Calculated properties

Formula  Symmetry  System  Theory  Remark  Result  experimental value
rhombohedral GaInZnO$_4$  R3m  Zn-site Ag (AgZn)  HSE  less sure for a partly filled d or f shell; the host's gap may be too narrow  transition level above valence band (+1/0) 1.00 eV; transition level below conduction band (+1/0) 2.04 eV; transition level above valence band (0/-1) 2.14 eV; transition level below conduction band (0/-1) 0.90 eV  -
alpha-TeO$_2$  P4$_1$2$_1$2  H interstitial defect (H$_{i}$)  r²SCAN with HSE06 band edges  the host's gap may be too narrow; the carriers probably lie mostly on the host's atoms; not checked against measurements  transition level above valence band (+1/-1) 3.00 eV; transition level below conduction band (+1/-1) 1.16 eV  -
monoclinic HfO2  P21/c  N on O's site next to interstitial H, in its lowest form at each charge  HSE  not checked against measurements  transition level above valence band (+2/0) 1.59 eV; pressure coefficient of the transition level's height above the valence band (+2/0) -5 meV/GPa; pressure coefficient of the transition level's depth below the conduction band (+2/0) 6 meV/GPa  -
B-Ta$_2$O$_5$  -  O-site Si (SiO), 4e site, 2-fold Ta coordination, ⟨d⟩ = 1.91 Å  HSE  an unsure finite-size correction; the host's gap is unsure  transition level above valence band (+6/+2) 3.90 eV; transition level below conduction band (+6/+2) 0.86 eV  -
an extra Li atom in amorphous Si4O5N2  -  mean over cells' lowest sites  DD-PBE0 on r²SCAN geometries  not checked against measurements; a learned potential made the glass; charge or spin leaves the guest in some cells  transition level above valence band (+1/0) 4.57 eV  -
2H-WSe2  P63/mmc  Ga on W's site  G₀W₀@r²SCAN + r²SCAN+rVV10 relaxation energies  a charge may not be stable; a doubtful quasiparticle; not converged with the cell's size; not checked against measurements  transition level above valence band (-2/-3) 1.68 eV  -
Au substituting for W in free-standing monolayer 2H-WS$_2$  -  -  rev-vdW-DF2  such values missed their lab check  transition level above valence band (-1/-2) 2.46 eV; transition level below conduction band (-1/-2) -0.59 eV; transition level relative to the vacuum level (-1/-2) -3.47 eV  -
C  Fd-3m  La on C's site  G₀W₀@r²SCAN + r²SCAN relaxation energies  not converged with the cell's size; less sure for a partly filled d or f shell; a charge may not be stable; an unsure finite-size correction; the host's gap may be too narrow; not checked against measurements  transition level above valence band (+2/+1) 0.38 eV  -
diamond-cubic Ge  Fd$\bar{3}$m  substitutional Cr impurity (CrGe), lowest-energy structure taken separately for each charge  DD-r²SCAN  one charge would lose its carrier to a band  transition level above valence band (-1/-2) 0.78 eV; pressure coefficient of the transition level's height above the valence band (-1/-2) 24 meV/GPa; pressure coefficient of the transition level's depth below the conduction band (-1/-2) 24 meV/GPa  Ge (Fd-3m): defect level above the valence band 0.12 eV (for Cr, acceptor, second of two levels)
low quartz (SiO$_2$)  -  As–H complex (As$_{Si}$–H$_{i}$), net spin moment: 1 μB for charge +1, 0 μB for charge 0, metastable defect configuration for charge +1  r²SCAN  it has rearranged away from the named sites; one charge is never the lowest (negative U); this method missed its lab check  transition level above valence band (+1/0) 0.59 eV; transition level below conduction band (+1/0) 6.02 eV  -
Y adatom on a freestanding 1T-phase SnS$_2$ monolayer  -  -  dielectric-dependent range-separated hybrid r²SCAN  such values missed their lab check  transition level above valence band (+2/+1) 0.76 eV; transition level below conduction band (+2/+1) 2.83 eV; transition level relative to the vacuum level (+2/+1) -7.27 eV  -
wurtzite ZnO  -  potassium-for-zinc substitution, net spin 1 μB at charge 0 and 0 μB at charge -1  DD-r²SCAN  -  transition level above valence band (0/-1) 0.86 eV; transition level below conduction band (0/-1) 2.49 eV  -
monoclinic ZrO$_2$  P2$_1$/c  O-site B (BO), at the 4e position, surrounded by 3 zirconium and 1 oxygen atoms averaging 2.21 Å away  DD-RSH-CAM  an unsure finite-size correction  transition level above valence band (+5/+3) 4.22 eV; transition level below conduction band (+5/+3) 2.06 eV  -
adatom of H on free-standing monolayer MoS2 (2H) under 2% biaxial tension  -  -  dielectric-dependent range-separated hybrid r²SCAN  such values missed their lab check  transition level above valence band (+1/0) 1.33 eV; transition level below conduction band (+1/0) 0.90 eV; transition level relative to the vacuum level (+1/0) -5.17 eV  -
Dy2O3  Ia-3  Cl on O's site  HSE  a lower state may be missing; a charge may not be stable; the host's gap may be too narrow; this method missed its lab check; 4f levels left out  transition level above valence band (0/-1) 5.45 eV; transition level below conduction band (0/-1) 0.02 eV  -
α-GaN  -  Ga-site Mo (MoGa), lowest-energy structure taken separately for each charge  r²SCAN  not checked against measurements  transition level above valence band (+3/+2) 0.45 eV; pressure coefficient of the transition level's height above the valence band (+3/+2) -16 meV/GPa; pressure coefficient of the transition level's depth below the conduction band (+3/+2) 51 meV/GPa  -